Simulation summary

InGaAlAs3 (P63mc); MACE-MPA-0 (machine-learned potential); heat of formation -0.33 eV atom⁻¹
dhcp Al (P6_3/mmc), (10-10) surface plane, 9.9 Å film; DFT (LDA); WF 4.00 eV; vs lab value: Al (Fm-3m): work function 4.2 eV (approximate)
monoclinic In4AlGaPAs5 (Cm); DFT-PBEsol; heat of formation -0.24 eV atom⁻¹
alpha-AlF3 (R-3c); HSE06@PBE; computed maximum gap around the Fermi energy 9.923 eV; computed highest occupied to lowest unoccupied eigenvalue gap 9.923 eV; vs lab value: band gap 11.0 eV (approximate value)
trigonal TiMoC (P3m1); DFT-PBE; C44 13.75 GPa
tetragonal MnZnS2 (P4/mmm), (110) surface plane, 9.8 Å film; DFT-r2SCAN; mean density of states in a window of roughly ±0.2 eV centred on EF 0.217 states/eV per atom; electron spin polarization in an energy window around EF 29.68 %; largest local magnetic moment (spin contribution) 4.182 μ_B
kyanite (Al2SiO5), neutral silicon vacancy (site 1 of 2), 32-atom cell; DFT-HSE06; computed maximum gap around the Fermi energy 3.609 eV; computed highest occupied to lowest unoccupied eigenvalue gap 2.736 eV; total spin magnetic moment of the cell 4 μ_B; largest local magnetic moment (spin contribution) 0.747 μ_B; vs lab value: undoped Al2SiO5 (kyanite, P-1): band gap 9.4 eV (300 K, normal-incidence specular reflectance)
Ti2AlC MAX phase (P6_3/mmc); DFT-r2SCAN; mean density of states in a window of roughly ±0.4 eV centred on EF 0.372 states/eV per atom
ilmenite-type MnNiO3 (R-3), (0001) surface, 13.7 Å film; DFT-PBEsol (remark: not the ground state; doubtful: it includes the strain energy of another functional's geometry); surface energy per unit area 1.03 J m-2
NiGa2S4, neutral Ni vacancy in a sheet, 28-atom cell, from the pure elements; DFT-PBE; formation enthalpy 1.20 eV
NaCl, (110) surface plane, 4.0 Å film; DFT-PBE; CBM depth below vacuum 2.10 eV; vs lab value: NaCl (Fm-3m): electron affinity 0.5 eV
monoclinic GeO2 (C2/m), (001) surface plane, 19.2 Å film; PET-MAD-S 1.6 (machine-learned potential); surface energy per unit area 0.48 J m-2
rhombohedral TlBiTe2 (R-3m); PET-OMat-S (machine-learned potential); heat of formation -0.31 eV atom⁻¹
monoclinic SnGe3Si2N8 (Pm), neutral germanium vacancy (site 2 of 3), 28-atom cell, from the pure elements; PET-OMat-S (machine-learned potential); formation enthalpy 8.67 eV
monoclinic La2YScO6 (Cm), (010) surface plane, 5.6 Å film; DFT (LDA); ionisation energy 4.17 eV
tetragonal Ba2CaPbTi4O12 (I4/mmm); MACE-MPA-0 (machine-learned potential); largest normal-mode wavenumber at the simulation cell's Brillouin-zone center 770.9 cm^-1